DFT results

At the hybrid DFT (HSE06) level, Zr replacing Y (next to 3 Bi, 2 Ga and 10 Y) in intermetallic Y10Ga3Bi3 (P-62m, #189) (substituted fraction x = 1/20) shows a density of electronic states g(E) within roughly 0.4 eV on either side of the Fermi level of 0.470 states/eV per atom.
According to hybrid DFT (HSE06), P replacing S (site 3 of 3) in BaAu2SiS3Se (P1, #1) (x_P = 16.7%) has a theoretical width of the largest electronic gap close to EF of 1.191 eV and a theoretical highest occupied to lowest unoccupied eigenvalue gap of 0.000 eV.
According to rev-vdW-DF2, Ta replacing W (site 2 of 2) in niobium tungsten molybdenum sulfide (NbW2MoS8) (Pmm2, #25) (substituted fraction x = 1/4) has a substitutional energy of -0.66 eV.
According to hybrid DFT (HSE06), W replacing Ti (14-fold site) in Ti2Ni2Cu2InAl (P-4m2, #115) (substituted fraction x = 1/8) has a density of electronic states g(E) within roughly 0.4 eV on either side of the Fermi level of 0.265 states/eV per atom.
According to DFT (PBEsol), the (100) surface of Sr4PbSe5 (I4/m) (14.7 Å film) has a theoretical energy band gap of 1.93 eV.
At the MS1 level, La replacing Sr (14-fold site) in intermetallic Sr3Mg2 (P4/mbm, #127) (substituted fraction x = 1/24) (remark: doubtful: it includes the strain energy of another functional's geometry) shows a substitutional energy of 0.52 eV.
According to hybrid DFT (HSE06), N replacing O in radium scandium platinum oxide (Ra2ScPtO6) (Fm-3m, #225) (substituted fraction x = 1/24) (remark: doubtful: the cells may be in different spin or electronic states, so their differences needn't come from the stated change) has a substitutional energy of 3.90 eV.
According to DFT (PBEsol), the (100) surface plane of lanthanum ruthenium nickel arsenide (LaRuNiAs2) (P4/nmm, #129) (film thickness 6.4 Å) has an E_surf of 1.44 J m⁻².
According to DFT (r2SCAN), Mg2Ge2SeS2Te3 (Cm, #8) has a volume of 27.2 Å3/atom.
At the DFT (PBEsol) level, the (10-10) surface plane of intermetallic Fe3Co2Pt (P-3m1, #164) (film thickness 3.5 Å) shows a WF of 4.21 eV.
According to DFT (r2SCAN), Ta2Nb2As3P5 (P1) has a volume of 16.8 Å3/atom.
At the r²SCAN+rVV10 level, neutral antisite Ga on the Pt sublattice in intermetallic PtNi2Ga (I-4m2, #119) (32 atoms per supercell, pure elements as reference) shows a defect formation energy of -0.03 eV.